Computed values

## orthorhombic Cd4Hg2SeSTe4 [C222, orthorhombic]
PBEsol results
atomic volume: 31.6 Å³/atom

## anti-bixbyite trizinc dinitride, Zn-site Co, 1-in-24 replacement
r2SCAN results
unit-cell edge length a: 9.712 Å
average distance from the dopant site to its 4 nearest neighbors: 2.074 Å
ΔV/V (per-atom volumes): -0.130 %